compound  space group  system  functional  remark  result
GaTe  -  sheet, +1.6% biaxial strain in its plane  GGA-PBE  -  harmonic average of the effective mass of holes over crystal directions 1.535 mₑ; elastic strain energy 3.515 meV/atom; average in-plane stress (tensile positive) 1.026 N/m
orthorhombic Gd₂RbSi₄  Ima2, #46  -  PBE+U  -  ΔH_f -0.19 eV/atom
HgZn2Te3  P63mc  -  Stillinger-Weber (force field)  -  min. optical phonon freq. at Γ (imag. as negative) 20.90 1/cm
orthorhombic Ni₃Co₂Si₁₀  Immm, #71  -1.5% uniaxial strain along [100]  GGA-PBEsol  doubtful: the average over energy may be far from the value at the Fermi level itself, and can even change the other way  density of electronic states g(E) within roughly 0.4 eV on either side of the Fermi level 0.166 states/eV per atom
hexagonal Ir₆LiP₄  P-6m2, #187  -  r²SCAN  -  ΔH_f -0.50 eV/atom
tetragonal NiPtFeMn  P4mm, #99  -  LDA  not the ground state  computed bandgap 0.00 eV
tetragonal Fe₂VTi  P4/mmm, #123  +2% biaxial strain in the (001) plane  GGA-PBEsol  -  cell parameter a 2.922 Å; cell length c 5.680 Å; mass density 7.208 g cm⁻³; mean nearest-neighbour distance 2.493 Å; shortest Fe–neighbor distance in the first coordination shell 2.478 Å; maximum distance from Fe to its first-shell neighbors 2.944 Å
ordered GeS₀.₅Se₀.₅  -  freestanding sheet, +1% uniaxial strain along a shortest lattice vector  LDA  -  min. optical phonon freq. at Γ (imag. as negative) 75.03 1/cm